compound; case; method; remark; d_N-Sc (new bond, product) [angstrom]
(100) ScF3 at the fivefold site; ligand transfer F* + Si(CH3)3(NMe2) → NMe2* + SiF(CH3)3, which hands NMe2 to a top Sc atom (originally bonded to 5 F), surface unit cell of 1.62 nm²; r²SCAN+rVV10; the product has a lower form; 1.97